PET-OMat-S (machine-learned potential) gives Au2Pd2V [I4/mmm] an average volume per atom of 15.9 Å3/atom.